Calculated properties

1. uncovered (110) face of tungsten, C atom (in C4H10AlO; bonded to 3 H and C; one of 2 alike) of reacted AlMe2(OiPr) (split into C4H10AlO (on W) and CH3 (on W)), surface coverage 0.88 nm⁻²: PBEsol ΔSCF on r²SCAN+rVV10 geometries (remark: its lab check passed, but had no case like this; other products may be lower) core-level C 1s binding energy (from the Fermi level, calibrated to one measured line) 284.75 eV
2. isolated neutral Be–C atom pair, minimum-energy electronic state among those found: scalar-relativistic r²SCAN highest occupied orbital energy (0.25 Å apart) -11.83 eV, highest occupied orbital energy (0.3 Å apart) -11.67 eV, highest occupied orbital energy (0.35 Å apart) -11.45 eV, highest occupied orbital energy (0.4 Å apart) -11.18 eV, highest occupied orbital energy (0.45 Å apart) -10.86 eV, highest occupied orbital energy (0.5 Å apart) -10.50 eV